{"formula": "4H-SiC", "case": "Be_Si–Mg_Si complex, in its lowest form at each charge", "xc": "hybrid DFT (HSE06)", "remark": "the spin is unsure; not checked against measurements", "relaxation volume for q = -2, EF at the VBM [Å³]": 5.7, "ΔV_rel (q = -2, EF = EC) [Å³]": 5.0, "formation energy shift per percent of tensile biaxial (001) strain, q = -2, at EF = EV [meV/%]": -14, "dE_f/dε for uniaxial stress ∥ [100] (ε > 0 in tension, q = -2, EF = E_VBM, min. over orientations) [meV/%]": -76, "formation energy change per unit tensile strain under [100] uniaxial stress, highest value over orientations, q = -2, EF at the valence band maximum [meV/%]": 121}
{"formula": "CuAl₂", "sg": "I4/mcm, tetragonal", "case": "one excess Al atom, having taken the site of one Cu, which it pushed off", "xc": "DFT (r2SCAN)", "relaxation volume in a 192-site supercell [Å³]": 24.9, "nearest defect atom–Cu distance [Å]": 2.37}
{"formula": "zircon-type HfSiO₄", "case": "Ti_Hf–V_Si complex, in its lowest form at each charge", "xc": "DFT (r2SCAN)", "remark": "not checked against measurements", "relaxation volume for q = -1, EF at the VBM [Å³]": 2.1, "ΔV_rel (q = -1, EF = EC) [Å³]": -1.9}
{"formula": "monoclinic ZrO2", "sg": "P21/c", "case": "C on O's site next to Y on Zr's site, in its lowest form at each charge", "xc": "DFT (r2SCAN)", "remark": "not checked against measurements", "relaxation volume for q = +3, EF at the VBM [Å³]": 15.6, "ΔV_rel (q = +3, EF = EC) [Å³]": 15.9, "formation energy shift per percent of tensile biaxial (001) strain, q = +3, at EF = EV [meV/%]": -82, "rate of change of formation energy with axial tensile strain, stress applied along [100] only, charge +3, electron chemical potential at the valence band maximum [meV/%]": -78}
{"formula": "sinoite (Si₂N₂O)", "case": "Asᵢ defect, in the lowest form on its migration path", "xc": "DFT (r2SCAN)", "remark": "a rival form or path lies close; not checked against measurements", "relaxation volume for q = +1, EF at the VBM [Å³]": 7.7, "ΔV_rel (q = +1, EF = EC) [Å³]": 18.4}
{"formula": "diamond-cubic Ge", "case": "Bi_Ge–Bi_Ge complex, in its lowest form at each charge", "xc": "DFT (r2SCAN)", "relaxation volume of the defect with charge 0 [Å³]": 33.1, "slope of the defect formation energy versus biaxial strain in the (001) plane (tensile positive) for charge state 0 [meV/%]": -193, "dE_f/dε for uniaxial stress ∥ [110] (ε > 0 in tension, q = 0, min. over orientations) [meV/%]": -108, "dE_f/dε for uniaxial stress ∥ [110] (ε > 0 in tension, q = 0, max. over orientations) [meV/%]": -81}
{"formula": "monoclinic Ga₂O₃", "case": "Ca_Ga–Ti_Ga complex, in its lowest form at each charge", "xc": "DD-r2SCAN", "remark": "not checked against measurements", "relaxation volume for q = +1, EF at the VBM [Å³]": 14.4, "ΔV_rel (q = +1, EF = EC) [Å³]": 21.6}
{"formula": "B1 MgO", "case": "F_O–Ti_Mg complex, in its lowest form at each charge", "xc": "DFT (r2SCAN)", "remark": "not checked against measurements", "relaxation volume for q = +1, EF at the VBM [Å³]": 5.5, "ΔV_rel (q = +1, EF = EC) [Å³]": 15.3}
{"formula": "bixbyite In₂O₃", "sg": "Ia-3, cubic", "case": "Mo_In–N_O complex, in its lowest form at each charge", "xc": "DFT (r2SCAN)", "remark": "not checked against measurements", "relaxation volume for q = +2, EF at the VBM [Å³]": -1.2, "ΔV_rel (q = +2, EF = EC) [Å³]": 9.6, "(dE_f/dε_∥)_min over orientations, (001) biaxial strain, tension positive, q = +2, EF = E_VBM [meV/%]": -4, "maximum dE_f/dε over defect orientations for biaxial tensile strain in the (001) plane, q = +2, EF at the VBM [meV/%]": 23, "dE_f/dε for uniaxial stress ∥ [110] (ε > 0 in tension, q = +2, EF = E_VBM, min. over orientations) [meV/%]": -28, "formation energy change per unit tensile strain under [110] uniaxial stress, highest value over orientations, q = +2, EF at the valence band maximum [meV/%]": 26}
{"formula": "polar orthorhombic HfO₂", "sg": "Pca2₁, orthorhombic", "case": "Al_Hf–Ta_Hf complex, in its lowest form at each charge", "xc": "DFT (r2SCAN)", "remark": "not checked against measurements", "relaxation volume of the defect with charge 0 [Å³]": -6.0, "slope of the defect formation energy versus biaxial strain in the (001) plane (tensile positive) for charge state 0 [meV/%]": 92, "strain derivative of the defect formation energy under uniaxial tension along [100], charge state 0 [meV/%]": -17}
{"formula": "Al₈Mo₃", "sg": "C2/m, monoclinic", "case": "Nᵢ–V_Al complex, vacancy on the 4i Al site whose nearest neighbor is Al at 2.68 Å, cell with β = 101°", "xc": "DFT (r2SCAN)", "relaxation volume in a 220-site supercell [Å³]": -1.9, "nearest defect atom–Al distance [Å]": 1.91, "d(N–vac) [Å]": 1.95}
{"formula": "diamond cubic Si", "case": "Sb_Si–Se_Si complex, in its lowest form at each charge", "xc": "hybrid DFT (HSE06)", "relaxation volume for q = +1, EF at the VBM [Å³]": 15.5, "ΔV_rel (q = +1, EF = EC) [Å³]": 12.7, "formation energy shift per percent of tensile biaxial (001) strain, q = +1, at EF = EV [meV/%]": -119, "dE_f/dε for uniaxial stress ∥ [110] (ε > 0 in tension, q = +1, EF = E_VBM, min. over orientations) [meV/%]": -93, "formation energy change per unit tensile strain under [110] uniaxial stress, highest value over orientations, q = +1, EF at the valence band maximum [meV/%]": -19}
{"formula": "rutile SnO2", "sg": "P42/mnm", "case": "Fe on Sn's site, in its lowest form at each charge", "xc": "DFT (r2SCAN)", "remark": "not checked against measurements", "relaxation volume for q = +1, EF at the VBM [Å³]": -10.0, "ΔV_rel (q = +1, EF = EC) [Å³]": -1.4}
{"formula": "cubic BAs", "sg": "F-43m", "case": "As on B's site next to As on B's site, in its lowest form at each charge", "xc": "HSEsol", "remark": "the spin is unsure; the pair may not be bound; not checked against measurements", "relaxation volume for q = +2, EF at the VBM [Å³]": 33.7, "ΔV_rel (q = +2, EF = EC) [Å³]": 31.7, "(dE_f/dε_∥)_min over orientations, (001) biaxial strain, tension positive, q = +2, EF = E_VBM [meV/%]": -511, "maximum dE_f/dε over defect orientations for biaxial tensile strain in the (001) plane, q = +2, EF at the VBM [meV/%]": -409, "dE_f/dε for uniaxial stress ∥ [110] (ε > 0 in tension, q = +2, EF = E_VBM, min. over orientations) [meV/%]": -271, "formation energy change per unit tensile strain under [110] uniaxial stress, highest value over orientations, q = +2, EF at the valence band maximum [meV/%]": -191}
{"formula": "wurtzite AlN", "case": "Ca_Al–Ge_Al complex, in its lowest form at each charge", "xc": "hybrid DFT (HSE06)", "remark": "not checked against measurements", "relaxation volume of the defect with charge 0 [Å³]": 12.7, "slope of the defect formation energy versus biaxial strain in the (001) plane (tensile positive) for charge state 0 [meV/%]": -288, "dE_f/dε for uniaxial stress ∥ [100] (ε > 0 in tension, q = 0, min. over orientations) [meV/%]": -112, "dE_f/dε for uniaxial stress ∥ [100] (ε > 0 in tension, q = 0, max. over orientations) [meV/%]": -97}
{"formula": "Zr", "sg": "P6₃/mmc, hexagonal", "case": "Fᵢ defect, most stable site, F next to 6 Zr", "xc": "DFT (r2SCAN)", "remark": "rough, from a coarse k-mesh", "trace of the relaxation volume tensor [Å³]": 4.7}